Simulation summary

| compound | system | method | remark | change in adsorption energy from the clean surface (positive if weaker) [eV] |
|---|---|---|---|---|
| Ru(CO)<sub>4</sub> adsorbed on Ru(0001) with an H precoverage of 9.8 nm⁻² | 1.02 nm² cell | rev-vdW-DF2 | this method missed its lab check on clean surfaces; it may split as it lands; an adsorbed state may be short-lived | 0.75 |
| H<sub>2</sub> adsorbed on Mo(321) with an H precoverage of 13.5 nm⁻² | 1.11 nm² cell | RPBE//rev-vdW-DF2 | the same calculation in rev-vdW-DF2 missed its lab check on clean surfaces; it may split as it lands | 0.32 |